DFT results

[HSE06//r2SCAN+rVV10] (110) surface of rutile SnO2, bare before adsorption, with 3.1 H per square nanometre, reaction 1/2 H2(g) → H(surface), 1.29 nm^2 surface supercell (remark: not checked against measurements; a rebuilt layer, which a real surface needn't reach; electrons probably enter the slab's conduction band, so it's sensitive to the cell and method; sensitive to the slab's thickness): integral reaction energy at this coverage, averaged from zero coverage = -0.94 eV, ΔEr averaged over the coverage interval starting at 1.6 nm⁻² and ending at this coverage = -0.89 eV